DFT results

crystal; space group; case; functional; remark; result
CH2OH on CO-precovered Rh(111) (9.9 CO/nm²); -; in-plane cell area 1.01 nm²; optB88-vdW//rev-vdW-DF2; the same calculation in rev-vdW-DF2 missed its lab check on clean surfaces; "formation energy (against CH4(g), H2O(g) and H2(g)) 1.25 eV; change in adsorption energy from the clean surface (positive if weaker) 0.38 eV"
wurtzite CdSe; P63mc; P on Se's site; DD-RSH-CAM; "a lower state may be missing; a charge may not be stable; this method missed its lab check on levels"; "zero phonon line (electron capture at charge 0) 1.35 eV; relaxation energy (electron capture at charge 0) 0.37 eV; mean phonon energy (electron capture at charge 0) 21 meV; lower bound on the Huang Rhys factor (electron capture at charge 0) 17.4; classical barrier to nonradiative capture (electron capture at charge 0) 0.64 eV; emission peak if radiative (electron capture at charge 0) 0.98 eV"
amorphous mixed oxide of indium, gallium and zinc in the atomic proportions 3:2:1; -; "O atom (bonded to 2 In and 1 Ga; to 2 In, 1 Ga and 1 Zn without the defect; 2.67 Å from the defect) at an O vacancy (charge 0; the missing O was bonded to 2 In and 1 Zn; nearest metals In at 1.6 Å, In at 2.3 Å, Ga at 2.8 Å, Zn at 2.9 Å and Ga at 3.4 Å)"; HSE06 on r2SCAN geometries; "such values missed their lab check; a learned potential made the glass; the sign means little, as η is near 1"; quadrupole coupling C_Q of ¹⁷O 4.24 MHz
aqueous [RuF3(OH)(H2O)2]⁻; -; octahedral, doublet; B3LYP-D4/C-PCM with no outer waters; -; "shortest bond length from Ru to F 2.002 Å; longest bond length from Ru to F 2.031 Å; bond length from Ru to hydroxide 1.977 Å; bond length from Ru to water 2.122 Å"